At the rVV10 level, Sn₃Ge in I-42d (on the lattice of InSn3) shows a density of states within about 0.2 eV of the Fermi level of 0.538 states/eV per atom.
At the HSE06 level, Zr3Mn2Pd in P4/mmm (remark: doubtful: the average over energy may be far from the value at the Fermi level itself, and can even change the other way) shows a density of states within about 0.2 eV of the Fermi level of 0.198 states/eV per atom.
At the r2SCAN level, Ba₂NbMoO₆ in Fm-3m (remark: not the ground state) shows a density of states within about 0.2 eV of the Fermi level of 0.138 states/eV per atom, a spin polarisation near the Fermi level of 50.34 % and a largest spin moment on one atom of 2.218 μB.
At the r2SCAN level, Pt₂Cu₃Au₃ in P2/m (P2/m order with 53% unlike pairs) shows a density of states within about 0.2 eV of the Fermi level of 0.378 states/eV per atom and an energy relative to the P2/m order with 67% unlike pairs of 48.03 meV/atom.
At the SCAN level, B19 MoRh in Pmma (+2% biaxial strain in the (100) plane) shows a density of states within about 0.2 eV of the Fermi level of 0.819 states/eV per atom and a mean Fermi velocity of 4.777 10⁵ m/s.
At the PBEsol level, MgRh₄Al₃ in Cmmm (+1.5% biaxial strain in the (001) plane, other dimensions held) shows a density of states within about 0.2 eV of the Fermi level of 0.186 states/eV per atom, an energy relative to the unstrained cell of 7.639 meV/atom and a mean in-plane stress, positive in tension of 6.134 GPa.
According to HISS, TaRuCoAl in Pmmm has a density of states within about 0.2 eV of the Fermi level of 0.298 states/eV per atom, a spin polarisation near the Fermi level of 82.92 % and a largest spin moment on one atom of 1.601 μB.
At the r2SCAN level, MnPt3Ni4 in P4/mmm (-0.5% biaxial strain in the (001) plane) (remark: not the ground state) shows a density of states within about 0.2 eV of the Fermi level of 0.792 states/eV per atom, a spin polarisation near the Fermi level of -56.05 %, a largest spin moment on one atom of 3.784 μB, an orbital moment of the most magnetic element of 0.010 μB, an energy relative to the unstrained cell of 0.432 meV/atom and a mean in-plane stress, positive in tension of -0.990 GPa.
At the r2SCAN level, ZrCu₆Al in P4/mmm (on the lattice of ZrPt6Al) shows a density of states within about 0.2 eV of the Fermi level of 0.540 states/eV per atom.
According to optB88-vdW, La₂Au₆Zn in P-3m1 has a density of states within about 0.2 eV of the Fermi level of 0.423 states/eV per atom.
At the LAK level, La₄Te₃ in R-3m shows a density of states within about 0.2 eV of the Fermi level of 0.807 states/eV per atom.
At the LDA level, PdNiGe in P4/nmm shows a density of states within about 0.2 eV of the Fermi level of 0.158 states/eV per atom.
According to WC, Co₂PdSi₂ in P4/mbm (+2.4% biaxial strain in the (100) plane) has a density of states within about 0.2 eV of the Fermi level of 0.574 states/eV per atom.
At the WC level, TiRuRhIn in F-43m shows a density of states within about 0.2 eV of the Fermi level of 0.157 states/eV per atom and a mean Fermi velocity of 3.344 10⁵ m/s.
According to WC, Hf₂Ni₄ZnGa in P-3m1 (+1.6% uniaxial strain along [1-100]) has a density of states within about 0.2 eV of the Fermi level of 0.639 states/eV per atom.
At the MGGAC level, Ti₆O in P-31m (+1% uniaxial strain along [0001]) shows a density of states within about 0.2 eV of the Fermi level of 0.635 states/eV per atom.
At the PBEsol level, AgTeS₂ in Pmn2₁ (-1% biaxial strain in the (010) plane) (remark: doubtful: the average over energy may be far from the value at the Fermi level itself, and can even change the other way) shows a density of states within about 0.2 eV of the Fermi level of 0.241 states/eV per atom.
According to PBEsol, CoCuSn₆ in R-3 has a density of states within about 0.2 eV of the Fermi level of 0.567 states/eV per atom.
According to mBEEF, Mo₄CrMn₃ in P4/mmm (+2% biaxial strain in the (001) plane) (remark: doubtful) has a density of states within about 0.2 eV of the Fermi level of 0.914 states/eV per atom, a spin polarisation near the Fermi level of 37.41 % and a largest spin moment on one atom of 2.934 μB.
At the r2SCAN level, Hf₂TaB₆ in P6/mmm shows a density of states within about 0.2 eV of the Fermi level of 0.182 states/eV per atom, a shear modulus (Hill average) of 235.3 GPa, a Young's modulus (Hill average) of 551.3 GPa, an elastic constant C11 of 621.4 GPa, an elastic constant C12 of 89.16 GPa and an elastic constant C13 of 164.6 GPa.
At the rev-vdW-DF2 level, ZrTiSSe3 in Pm shows a density of states within about 0.2 eV of the Fermi level of 0.178 states/eV per atom.
According to PBEsol, MgCdHg₂S₄ in P4mm has a density of states within about 0.2 eV of the Fermi level of 0.255 states/eV per atom.
According to BEEF-vdW, CdHgBeTe₃ in I4mm (at 1 GPa) has a density of states within about 0.2 eV of the Fermi level of 0.454 states/eV per atom.
At the v2-sregTM level, Zr₃STe₅ in P3m1 shows a density of states within about 0.2 eV of the Fermi level of 0.262 states/eV per atom.
According to rVV10, Co₃Al₄ in I4/mmm (+1.5% biaxial strain in the (001) plane) has a density of states within about 0.2 eV of the Fermi level of 0.534 states/eV per atom, a spin polarisation near the Fermi level of -13.48 %, a largest spin moment on one atom of 1.095 μB, a magnetocrystalline anisotropy (positive for an easy axis) of -0.102 meV/atom, a magnetocrystalline anisotropy per volume (positive for an easy axis) of -1.267 MJ/m³ and an orbital moment of the most magnetic element of 0.044 μB.
According to PBEsol, TaPd₃Rh₅ in Imm2 has a density of states within about 0.2 eV of the Fermi level of 1.058 states/eV per atom.
At the HSE06 level, Rh₂NiCuAl₄ in Amm2 (on the lattice of Co2NiCuAl4) shows a density of states within about 0.2 eV of the Fermi level of 0.242 states/eV per atom.
At the HISS level, Ni₂AuZn in P4/mmm (at 5 GPa) (remark: doubtful: the cell isn't fully relaxed) shows a density of states within about 0.2 eV of the Fermi level of 0.250 states/eV per atom, a spin polarisation near the Fermi level of -12.21 % and a largest spin moment on one atom of 0.996 μB.
According to r2SCAN, BaSrAgCuO₄ in Pmmm (+3.6% shear strain between [100] and [001]) has a density of states within about 0.2 eV of the Fermi level of 0.159 states/eV per atom, an energy relative to the unstrained cell of 2.470 meV/atom and a shear stress of 1.469 GPa.
According to AM05, Ti2MoGe2Si4 in C222 (+0.75% biaxial strain in the (100) plane) has a density of states within about 0.2 eV of the Fermi level of 0.310 states/eV per atom.
According to optB88-vdW, Co2Ni3Al3 in Amm2 (at 10 GPa) has a density of states within about 0.2 eV of the Fermi level of 0.672 states/eV per atom, a spin polarisation near the Fermi level of -44.80 % and a largest spin moment on one atom of 0.594 μB.
At the optB88-vdW level, La₂CrCu₃P₄ in P-4m2 (on the lattice of La2CrIr3P4) (remark: doubtful) shows a density of states within about 0.2 eV of the Fermi level of 0.370 states/eV per atom.